| crystal | space group | system | functional | remark | formation energy [eV] |
|---|---|---|---|---|---|
| GaAl4Sb5 | Cm | neutral Ga interstitial, 30-atom cell, from the pure elements | DFT-PBE | doubtful | 1.43 |
| tantalum(IV) sulfide | - | neutral Ta vacancy defect in a sheet, 36-atom cell, Ta-rich | PET-OMat-S (machine-learned potential) | - | 3.36 |
| SnPt3S4Se4 | P2/m | neutral S-on-Pt antisite (site 3 of 3), 24-atom cell, from the pure elements | rVV10 | - | 2.41 |
| rhombohedral Si2CGe | R3m, #160 | neutral C antisite on the Ge site, under +0.5% of biaxial strain in the (0001) plane (on the ordered crystal's own axes), 28-atom cell, from the pure elements | vdW-DF-C09 | doubtful: it includes the strain energy of another functional's geometry | -0.81 |